non-crystalline In–Ga–Zn oxide with [In]:[Ga]:[Zn] = 4:1:1, In atom (bonded to 6 O; 3.68 Å from the defect) at an O vacancy (charge 0; the missing O was bonded to 3 In and 1 Zn; nearest metals Zn at 1.9 Å, In at 2.0 Å, In at 2.1 Å, In at 2.3 Å and In at 3.7 Å) by r2SCAN (remark: not checked against measurements; a learned potential made the glass; it may ionize in a larger cell; with the core hole its sign may differ) -> initial-state In 1s binding-energy shift (relative to its element's mean in the defect-free film) -0.07 eV, initial-state In 1s binding-energy shift (relative to the same atom without the defect) 0.07 eV
silicon (Fd-3m), C_i at the core of the undissociated screw dislocation, Burgers vector 1/2⟨110⟩, line along ⟨110⟩, core structure: glide set, reconstructed with a double period, one defect per 15.4 Å of line by HSE06 on r2SCAN geometries (remark: the same calculation in r2SCAN missed its lab check) -> binding energy to the dislocation (positive if they attract, Fermi level 0.22 eV above the valence band) 2.15 eV, binding energy to the dislocation (positive if they attract, Fermi level 0.95 eV above the valence band) 2.26 eV
neutral Ni atom interacting with a neutral Zr atom in vacuum, unrestricted formalism, lowest electronic state obtained by scalar-relativistic CCSD(T) (remark: less sure, as one determinant describes the pair poorly; unlike r2SCAN's) -> net number of unpaired spins (2 Å apart) 0.00
rock salt GaN with Mg on 4.17% of the cation sites and Hf on 4.17% of the cation sites, stress-free, one quasi-random Ga44Mg2Hf2N48 cell by r2SCAN+rVV10 -> mean Bader charge of Ga 1.75 e, mean Bader charge of Hf 2.46 e, mean Bader charge of Mg 1.72 e, mean Bader charge of N -1.78 e
substrate-free HfO2 film 12 cation layers thick, cut parallel to the (010) plane of the monoclinic P21/c crystal, without adsorbed species by r2SCAN+rVV10 (remark: not checked against measurements) -> mean bond length of O bound to 2 cations (at the surface) 1.98 Å, mean Bader charge of O bound to 2 cations (at the surface) -1.24 e, mean bond length of O bound to 4 cations (at the surface) 2.21 Å, mean Bader charge of O bound to 4 cations (at the surface) -1.37 e
clean Rh(111), C atom (in C5H5; bonded to H and 2 C, and to Rh of the surface; one of 5 alike) of reacted MgCp2 (split into C5H5Mg (on Rh) and C5H5 (on Rh)), areal coverage of 1.01 per square nanometer by r2SCAN on r2SCAN+rVV10 geometries (remark: other products may be lower) -> Bader charge of C (ground state) -0.11 e, Bader charge of C (with the core hole, counting its charge) -1.17 e, adsorbate's gain of Bader electrons with the core hole (which overstates the charge transfer) 0.84, range of the initial-state C 1s shifts over the like atoms (highest less lowest) 0.35 eV
dissociative ionization of gaseous MoOF2 into MoOF + F⁺ + 2 e⁻ by electron impact by r2SCAN-D4//ωB97X-D3(BJ) (remark: not checked against measurements) -> thermochemical threshold energy at 0 K 23.13 eV
pristine TiN(100), reaction Ru(EtCp)2 → C14H17Ru* + H* (by C-H scission, on the surface's metal atoms; Ru(EtCp)2 = bis(ethylcyclopentadienyl)ruthenium) at a full inhibitor layer of butylphosphonic acid (bound by BuPO3H2 → PC4H10O3* + ½ H2; 5.6 per nm²), lateral cell area 1.78 nm², under 10 Pa of gas by transition-state theory on rev-vdW-DF2//r2SCAN+rVV10 (remark: not checked against measurements; a surface atom is drawn up, over an unknown barrier; from a constrained structure, not a true saddle; its electronic state is in doubt; with estimated vibrations) -> log10 of the rate constant of the reaction from the adsorbed state in s⁻¹ (250 °C) -82.3